Computed values

Calculations on K1 Li1 O6 Ta2 (space group #146) with SevenNet-l3i5+D3(BJ) (machine-learned potential) (remark: doubtful: the cell and its end members may not have kept one structure) yield an E_mix (ref. LiTaO₃ and KTaO₃, both R3c) of 62.53 meV/atom.